Computed values

## (0001)-oriented B6P surface (space group R-3m), d_slab = 7.9 Å
PBE+D3(BJ) results
remark: doubtful: it includes the strain energy of another functional's geometry
specific surface energy: 3.25 J/m²

## RhSn (space group P213), (001) surface, 5.1 Å film
rSCAN results
remark: doubtful: it includes the strain energy of another functional's geometry
specific surface energy: 1.00 J/m²

## (100)-oriented ordered Zr0.5Ti0.5O2 surface (space group I-4m2), d_slab = 5.9 Å
GGA-PBEsol results
remark: doubtful: it includes the strain energy of another functional's geometry
specific surface energy: 0.78 J/m²

## (11-20)-oriented AsCdHgI surface (space group R3m), d_slab = 8.9 Å
vdW-DF-cx results
remark: doubtful: it includes the strain energy of another functional's geometry
specific surface energy: 0.29 J/m²

## (10-10)-oriented hexagonal SZn surface, d_slab = 10.0 Å
PBE+D3 results
remark: doubtful: it includes the strain energy of another functional's geometry
specific surface energy: 0.63 J/m²

## (11-20)-oriented ordered Ga0.5Al0.5Sb surface (space group R3m), d_slab = 13.2 Å
PBEsol+D3 results
remark: doubtful: it includes the strain energy of another functional's geometry
specific surface energy: 0.76 J/m²

## (100)-oriented ordered Hg0.2Zn0.8Se0.8Te0.2 surface (space group Imm2), d_slab = 8.4 Å
Stillinger-Weber (force field) results
specific surface energy: 0.79 J/m²

## LaNiGa2 (space group Cmmm), (100) surface, 10.7 Å film
r²SCAN results
remark: doubtful: it includes the strain energy of another functional's geometry
specific surface energy: 1.32 J/m²